r²SCAN-D4/SMD//B3LYP-D4 gives the aqueous cleavage of the Si-H bond of Si(SiH3)3-H (a cluster model of silicon) by acid hydrolysis with H3O⁺ (3 further explicit waters, etchant at 1 mol/L, direct path with no adduct) (remark: this method missed its lab check; probably too high, as the hydronium must stay beside the bond) a Gibbs energy of the reactant complex relative to the separated reactants (25 °C) of 36.1 kJ/mol, a Gibbs energy of the transition state relative to the separated reactants (Si-O forms, Si-H breaks and 3 H transfers, 25 °C) of 125.3 kJ/mol and a Gibbs energy of the product complex relative to the separated reactants (25 °C) of 2.0 kJ/mol.
r²SCAN-D4/SMD//B3LYP-D4 gives the NH3-assisted oxidation by H2O2 in water of the Si-Ge bond in a Si(GeH3)(OH)2-GeH3 cluster representing SiGe (3 further explicit waters, etchant at 1 mol/L, its parts already together, multistep oxidation) (remark: this method missed its lab check) a Gibbs energy of the reactant complex relative to the separated reactants (25 °C) of 3.3 kJ/mol, a Gibbs energy of the first transition state relative to the separated reactants (Si-O forms and H transfer, 25 °C) of 32.9 kJ/mol, a Gibbs energy of the intermediate relative to the separated reactants (adduct, 25 °C) of 17.2 kJ/mol, a Gibbs energy of the second transition state relative to the separated reactants (Ge-O forms, Si-Ge breaks, O-O breaks and H transfer, 25 °C) of 7.4 kJ/mol and a Gibbs energy of the product complex relative to the separated reactants (25 °C) of -446.6 kJ/mol.
LC-ωPBE-D3(BJ)/SMD//B3LYP-D4 predicts that the aqueous cleavage of the Si-H bond of Si(BH3⁻)(SiH3)(OH)-H (a cluster model of silicon with boron) by HF2⁻ (3 further explicit waters, etchant at 1 mol/L, direct path with no adduct) (remark: this method missed its lab check; continuum solvation is poor at so high a charge) has a Gibbs energy of the reactant complex relative to the separated reactants (25 °C) of 30.3 kJ/mol, a Gibbs energy of the transition state relative to the separated reactants (Si-F forms, Si-H breaks and H transfer, 25 °C) of 102.6 kJ/mol and a Gibbs energy of the product complex relative to the separated reactants (25 °C) of -55.8 kJ/mol.
LC-ωPBE-D3(BJ)/SMD//B3LYP-D4 gives the aqueous cleavage of the Si-O bond of Si(CH3)2F-OSiH3 (a cluster model of a low-k organosilicate) by water (3 further explicit waters, in pure water, associative path) (remark: this method missed its lab check) a Gibbs energy of the reactant complex relative to the separated reactants (25 °C) of 27.3 kJ/mol, a Gibbs energy of the first transition state relative to the separated reactants (Si-O forms and 2 H transfers, 25 °C) of 104.4 kJ/mol, a Gibbs energy of the intermediate relative to the separated reactants (adduct, 25 °C) of 93.9 kJ/mol and a Gibbs energy of the product complex relative to the separated reactants (25 °C) of 28.9 kJ/mol.
r²SCAN-D4/SMD//B3LYP-D4 gives the cleavage of the Ga–O bond by H2SO4 in water for the Ga(OH)2(H2O)-OGa(OH)2(H2O) cluster model of Ga2O3 (3 further explicit waters, etchant at 1 mol/L, its parts already together, a path on which the metal first binds the new group) (remark: this method missed its lab check; includes the metal's uptake of water; the metal may hold too few waters; forms with a further bridge, which can be much lower, were left out) a Gibbs energy of the reactant complex relative to the separated reactants (25 °C) of -47.9 kJ/mol, a Gibbs energy of the first transition state relative to the separated reactants (Ga-O forms, 25 °C) of -26.9 kJ/mol, a Gibbs energy of the intermediate relative to the separated reactants (with the bond whole and a new group other than water on the metal, 25 °C) of -71.7 kJ/mol, a Gibbs energy of the second transition state relative to the separated reactants (Ga-O breaks, 25 °C) of -14.1 kJ/mol and a Gibbs energy of the product complex relative to the separated reactants (25 °C) of -47.2 kJ/mol.
r²SCAN-D4/SMD//B3LYP-D4 gives the aqueous cleavage of the Sn-O bond of Sn(OH)3-OSn(OH)3 (a cluster model of SnO2) by water (2 further explicit waters, in pure water, hydrolysis) (remark: this method missed its lab check; includes the metal's uptake of water; the metal may hold too few waters; forms with a further bridge, which can be much lower, were left out) a Gibbs energy of the reactant complex relative to the separated reactants (25 °C) of -84.8 kJ/mol and a Gibbs energy of the product complex relative to the separated reactants (25 °C) of -43.8 kJ/mol.
ωB97M-V/SMD//B3LYP-D4 predicts that the aqueous cleavage of the Si-H bond of Si(SiH3)(CH3)(OH)-H (a cluster model of silicon with carbon) by HF2⁻ (3 further explicit waters, etchant at 1 mol/L, associative path) (remark: this method missed its lab check) has a Gibbs energy of the reactant complex relative to the separated reactants (25 °C) of 20.7 kJ/mol, a Gibbs energy of the first transition state relative to the separated reactants (Si-F forms and 2 H transfers, 25 °C) of 58.7 kJ/mol, a Gibbs energy of the intermediate relative to the separated reactants (adduct, 25 °C) of 42.7 kJ/mol, a Gibbs energy of the second transition state relative to the separated reactants (Si-H breaks and H transfer, 25 °C) of 60.1 kJ/mol and a Gibbs energy of the product complex relative to the separated reactants (25 °C) of -74.4 kJ/mol.
ωB97M-V/SMD//B3LYP-D4 predicts that acidic Ge–O hydrolysis (cluster: GeH2(SiH3)-OH, model for: SiGe, etchant: aq. H3O⁺) (3 further explicit waters, etchant at 1 mol/L, associative path) (remark: this method missed its lab check) has a Gibbs energy of the reactant complex relative to the separated reactants (25 °C) of 21.9 kJ/mol, a Gibbs energy of the first transition state relative to the separated reactants (Ge-O forms and H transfer, 25 °C) of 32.3 kJ/mol, a Gibbs energy of the intermediate relative to the separated reactants (adduct, 25 °C) of 20.7 kJ/mol and a Gibbs energy of the product complex relative to the separated reactants (25 °C) of 21.9 kJ/mol.
DLPNO-CCSD(T)/CBS//B3LYP-D4 plus ωB97M-V/SMD solvation predicts that the aqueous cleavage of the Si-N bond of Si(NH2)2-NH in the ring Si(NH2)2NH(SiH2NH) (a cluster model of silicon nitride) by F⁻ (3 further explicit waters, etchant at 1 mol/L, associative path) (remark: this method missed its lab check) has a Gibbs energy of the reactant complex relative to the separated reactants (25 °C) of 36.5 kJ/mol, a Gibbs energy of the first transition state relative to the separated reactants (Si-F forms, 25 °C) of 61.9 kJ/mol, a Gibbs energy of the first intermediate relative to the separated reactants (adduct, 25 °C) of 23.0 kJ/mol, a Gibbs energy of the second transition state relative to the separated reactants (H transfer, 25 °C) of 34.2 kJ/mol, a Gibbs energy of the second intermediate relative to the separated reactants (adduct, 25 °C) of 24.8 kJ/mol and a Gibbs energy of the product complex relative to the separated reactants (25 °C) of -57.0 kJ/mol.
r²SCAN-D4/SMD//B3LYP-D4 gives the cleavage of the Si–N bond in the silicon nitride model cluster SiF3-NHSiH3 by aqueous HF2⁻ in the presence of NH4⁺ (3 further explicit waters, etchant at 1 mol/L, its parts already together, associative path) (remark: this method missed its lab check) a Gibbs energy of the reactant complex relative to the separated reactants (25 °C) of 23.1 kJ/mol, a Gibbs energy of the first intermediate relative to the separated reactants (adduct, 25 °C) of -21.1 kJ/mol, a Gibbs energy of the second transition state relative to the separated reactants (2 H transfers, 25 °C) of -3.8 kJ/mol, a Gibbs energy of the second intermediate relative to the separated reactants (adduct, 25 °C) of -12.1 kJ/mol, a Gibbs energy of the third transition state relative to the separated reactants (Si-F forms, 25 °C) of -4.9 kJ/mol and a Gibbs energy of the third intermediate relative to the separated reactants (adduct, 25 °C) of -84.6 kJ/mol.
r²SCAN-D4/SMD//B3LYP-D4 predicts that NH4⁺-assisted cleavage by F⁻ of the Si–O bond in a Si(OH)2F-OSiH3 cluster representing SiO2 in water (3 further explicit waters, etchant at 1 mol/L, its parts already together, associative path) (remark: this method missed its lab check) has a Gibbs energy of the reactant complex relative to the separated reactants (25 °C) of -0.5 kJ/mol, a Gibbs energy of the first transition state relative to the separated reactants (Si-F forms, 25 °C) of 22.3 kJ/mol, a Gibbs energy of the intermediate relative to the separated reactants (adduct, 25 °C) of 0.5 kJ/mol, a Gibbs energy of the second transition state relative to the separated reactants (Si-O breaks, 25 °C) of 50.9 kJ/mol and a Gibbs energy of the product complex relative to the separated reactants (25 °C) of 11.2 kJ/mol.
LC-ωPBE-D3(BJ)/SMD//B3LYP-D4 predicts that the cleavage of the Si–N bond by H3PO4 in water for the Si(CH3)3-NHSiH3 cluster model of SiCN (3 further explicit waters, etchant at 1 mol/L, direct path with no adduct) (remark: this method missed its lab check) has a Gibbs energy of the reactant complex relative to the separated reactants (25 °C) of 5.5 kJ/mol, a Gibbs energy of the transition state relative to the separated reactants (Si-O forms and Si-N breaks, 25 °C) of 46.9 kJ/mol and a Gibbs energy of the product complex relative to the separated reactants (25 °C) of -44.2 kJ/mol.